Computed values

Compound; Symmetry; Method; Remark; Highest-frequency Γ mode without LO–TO splitting [1/cm]
Ag2SrTe2; I4/mmm; DFT-r2SCAN; without LO-TO splitting; 130